DFT-PBEsol predicts that BaMgAg2Nb2O8 [P-3] has a C33 of 131.3 GPa, a C44 of 28.00 GPa, a Poisson's ratio (Voigt–Reuss–Hill average) of 0.351, a longitudinal sound speed in the polycrystalline material of 4.775 km s⁻¹, a transverse sound velocity v_t of the polycrystalline aggregate of 2.290 km s⁻¹ and an elastic Debye temperature θ_D of 315.8 K.
MACE-MPA-0 (machine-learned potential) predicts that Al3AuO6 [P-1] has a formation energy from the elements of -2.3 eV atom⁻¹.
TM predicts that tetragonal NiPd2Sn [P4/mmm] has a volume of 15 Å³/atom.
r2SCAN+D3(BJ) gives trigonal AlGa7Se5Te3 [P3m1] (+0.75% (0001) biaxial strain) a reciprocal of the direction-averaged inverse hole effective mass of 0.301 m₀, a ΔE vs. the undeformed cell of 0.918 meV per atom and a mean in-plane normal stress in the tension-positive convention of 0.818 GPa.
DFT (r2SCAN) gives Rb4ZrTiBi4 [I222] a B_0 of 16 GPa.
HSEsol predicts that D019 Co3W (+1.2% (0001) biaxial strain) has a density of states N(E) averaged over approximately E_F ± 0.2 eV of 0.248 states/eV per atom, a spin polarization P close to the Fermi level of -11.59 % and a maximum local spin moment of 1.129 μB.
r2SCAN+D3(BJ) gives rhombohedral SSe2Y2 [R3m] a reciprocal of the direction-averaged inverse hole effective mass of 1.004 m₀, a Voigt–Reuss–Hill shear modulus of 17.21 GPa, a VRH-averaged elastic modulus E of 43.98 GPa, a C11 of 95.27 GPa and a C12 of 27.48 GPa.
DFT (LDA) gives monoclinic C24H14N2O2Se2 [P2_1/c] (remark: doubtful) an average electron effective mass of 2.54 m₀.